Calculated properties

Formula & Symmetry & System & Functional & Result \\
\hline
AlIn$_3$P$_2$As$_2$ & #35 & - & r2SCAN meta-GGA & volume 25.6 Å³ per atom \\
Bi$_2$GaInS$_2$ & #8 & [001], [010] shear strain component = +1.12% & SevenNet-0+D3(BJ) (machine-learned potential) & lowest optical phonon at the zone centre (negative if imaginary) 23.08 cm⁻¹ \\
InB$_3$P$_2$Sb$_2$ & #115 & - & AM05 & calculated band gap 0.00 eV \\
O1-NiO$_2$ & #164 & - & rev-vdW-DF2 & calculated band gap 0.72 eV \\
BaSnTe & P-6m2 & - & HSE06 hybrid DFT & calculated band gap 0.00 eV \\
PdNiV$_4$ & #65 & ε$_{biax}$ = +1.5% in the (001) plane & r2SCAN meta-GGA & longest distance from V to its first shell of neighbours 2.892 Å; strain normal to the (001) plane -2.233 % \\
NaCuHgSnSSe3 & P1 & - & PET-MAD-S 1.6 (machine-learned potential) & bulk modulus 45 GPa \\
TiSi3C4 & P-4m2 & - & SevenNet-0 (machine-learned potential) & formation energy -0.26 eV per atom \\